crystal & symmetry & functional & result & experiment \\
\hline
CuMgNiZn & F-43m & HSE06 & DOS near E$_{F}$ (about ±0.2 eV) 0.317 states/eV per atom; Fermi velocity averaged over the Fermi surface 10.50 10⁵ m/s; Voigt–Reuss–Hill shear modulus 35.55 GPa; Young's modulus (Voigt–Reuss–Hill average) 95.51 GPa; C$_{11}$ 115.2 GPa; C$_{12}$ 94.80 GPa & - \\
L12 AuCu$_{3}$ & - & MS-B86bl & ΔE$_{f}$ -0.07 eV atom⁻¹ & formation enthalpy -26.8 kJ/mol, or -0.0694 eV/atom (L12) \\
δ-Pd2Al3 & P-3m1 & HSE06 & ΔE$_{f}$ -0.92 eV atom⁻¹ & - \\
OTiY$_{3}$ & Pm-3m & PBEsol+DMFT & largest screened d-shell local moment in the paramagnetic phase 1.002 μB; largest instantaneous d-electron local moment 1.881 μB; quasiparticle mass enhancement factor m*/m$_{b}$ 1.487 & - \\